1. IrTa<sub>3</sub>O<sub>9</sub> [P6<sub>3</sub>, hexagonal]: r²SCANh magnetization M 0.00 Bohr magnetons per atom
2. Mn3FeAs4 [P-3m1]: r2SCAN magnetization M 1.74 Bohr magnetons per atom
3. OsGe<sub>2</sub> (osmium digermanide) [P4/mmm, tetragonal]: PBEsol magnetization M 0.00 Bohr magnetons per atom
4. Li<sub>2</sub>CuVSe<sub>2</sub>S<sub>2</sub> [P2, monoclinic]: r2SCAN magnetization M 0.00 Bohr magnetons per atom
5. BiNbO<sub>4</sub> (bismuth niobate) [P2/c, monoclinic]: r²SCAN+rVV10 magnetization M 0.00 Bohr magnetons per atom
6. LiTlMg<sub>6</sub>O<sub>8</sub> [Fm-3m, cubic]: r2SCAN magnetization M 0.00 Bohr magnetons per atom
7. KBa<sub>4</sub>Be<sub>2</sub>Ti<sub>2</sub>B<sub>6</sub>O<sub>18</sub>ICl<sub>2</sub> [P4<sub>2</sub>nm, tetragonal]: r2SCAN magnetization M 0.00 Bohr magnetons per atom
8. Cs4SnBr6 [R-3c]: r2SCAN magnetization M 0.00 Bohr magnetons per atom
9. Rb<sub>3</sub>MgTiBr<sub>9</sub> [P3m1, trigonal]: r2SCAN magnetization M 0.00 Bohr magnetons per atom
10. NbTcS<sub>4</sub> [Pm, monoclinic]: HSE06+D3 magnetization M 0.00 Bohr magnetons per atom
11. NF<sub>3</sub> (nitrogen trifluoride) [R3m, rhombohedral]: rev-vdW-DF2 magnetization M 0.00 Bohr magnetons per atom
12. HfBiNd2O4 [P4/mmm, no. 123]: r2SCAN (remark: 4f moments left out) magnetization M 0.00 Bohr magnetons per atom
13. AlMoO<sub>3</sub> [P2<sub>1</sub>/m, monoclinic]: r²SCAN+U magnetization M 0.00 Bohr magnetons per atom
14. BaGeAs<sub>2</sub> [C2/c, monoclinic]: HSE06+D3 magnetization M 0.00 Bohr magnetons per atom
15. TaVCS<sub>2</sub> [Pnma, orthorhombic]: r2SCAN (remark: the magnetic order is undecided) magnetization M 0.00 Bohr magnetons per atom
16. TiTaO<sub>4</sub> [I-4m2, tetragonal]: PBEsol (remark: the magnetic order is undecided) magnetization M 0.12 Bohr magnetons per atom